r2SCAN+rVV10 predicts that HfGeSe$_3$ (Pnma, orthorhombic) has a calculated minimum direct energy gap of 0.98 eV and a calculated energy gap including spin-orbit interaction of 0.94 eV.

r2SCAN+rVV10 predicts that CsScP$_2$S$_7$ (C2, monoclinic) has a m$_e$* of 0.88 m0.

r2SCAN+U gives Fe$_2$AlO$_2$(BO$_3$) (Pbam, orthorhombic) a n(O 2p) per atom summed over filled states of 5.1 and an occupied O 2p band centre relative to the VBM of -5.32 eV.

DFT (r2SCAN) predicts that Ti4C2SbTe (P-6m2) has a bulk resistivity times mean free path along the axis where the product is largest of 26.6 ×10⁻¹⁶ Ω m².

DFT (r2SCAN) predicts that Ba$_6$Pt$_2$In (C2/m, monoclinic) has a magnetization of 0.021 T and a spin polarisation at the Fermi level of -9 %.

DFT (r2SCAN) gives AcNbO$_4$ (I4$_1$/a, tetragonal) an electron effective mass m$_n$* (density of states) of 11 m0, an effective density of states in the conduction band at 300 K of 8.9e+20 cm⁻³, a spacing of the two lowest CBs of 0.00 eV, an effective hole mass of 3.3 m0, a hole DOS effective mass of 12 m0 and an effective DOS N$_v$ (T = 300 K) of 1.1e+21 cm⁻³.

r2SCAN shifted to the HSE06 gap + SOC predicts that Cs2NaInBi2 (Ibam) has a calculated offset of the absorption onset above the band gap of 0.26 eV, an energy at which direct absorption first reaches 10 per micrometre of 1.37 eV, a direct absorption coefficient at 589 nm of 21 per μm and a limiting efficiency of a 0.5-micrometre-thick solar cell based on the direct absorption spectrum of 4.3 %.

DFT (r2SCAN) predicts that AgOs(PO$_4$)$_2$ (C2/m, monoclinic) has a hole mass 6° off the ab-plane normal of 3.6 m0, a m$_h$* (∥ b) of 8.0 m0 and a hole effective mass at 6° from the a axis of 25 m0.